Computed values

Q: What does MN15-L give for LaAlTe2 [Pm] (-3.6% uniaxial strain along [001], other dimensions held)?
A: The calculated minimum direct energy gap is 0.670 eV.

Q: What does RS-DDH give for BeCu2BrCl3 [Cm] (-2.4% biaxial strain in the (010) plane)?
A: The calculated minimum direct energy gap is 4.877 eV.

Task: estimate the HSE06 result for Ag1 O2 Y1 [P6$_3$/mmc] (pressure: 16 GPa).
Answer: calculated minimum direct energy gap 4.244 eV

Q: What does HSEsol give for Be2 Bi1 Li2 P1 [P4mm]?
A: The calculated minimum direct energy gap is 1.129 eV and the reciprocal of the direction-averaged inverse hole effective mass is 0.231 m0.